Simulation summary

Crystal, Space group, Method, Mean interatomic distance between strontium and its 14 nearest neighbouring atoms [Å]
Ba₂Sr₆Mg, Immm, r²SCAN, 4.385